First-principles data

Crystal & Case & Method & Remark & ΔETS relative to a lone neutral passivated DB and H2 gas [eV] \\
\hline
As dangling bond backed by two Ga and one As, near the Al2O3/As-terminated GaAs(001) interface & 1.6 Å into the GaAs from interface 2, the lower As-terminated (001) face of GaAs against Al2O3, total charge 0, reaction: As-H + H′2 → As-H′ + HH′ & HISS & one path at one site in one model; an end point may not be fully relaxed; more than one step, with one saddle converged; not checked against measurements & 1.23 \\